crystal & symmetry & case & theory & result \\
\hline
O2V(R) & - & (100) face, 6.8 Å slab & vdW-DF2 & magnetization M 0.33 Bohr magnetons per atom \\
FeMoSi2 & P21 & (001) surface, 4.7 Å film & PBEsol & N(E) within ~0.2 eV of EF 0.896 states/eV per atom; spin polarization ratio near the Fermi energy -33.07 %; maximum spin magnetic moment on a single atom 1.770 μB \\
Cu2ZnGeTe4 & I-42m & neutral Te-on-Cu antisite, under -0.5% of biaxial strain in the (001) plane (on the ordered crystal's own axes), 32-atom cell, from the pure elements & PET-OMAD-S (machine-learned potential) & formation enthalpy 1.85 eV \\
ordered Sn0.5Ge0.5 & #44 & - & revPBE & theoretical energy gap 0.00 eV \\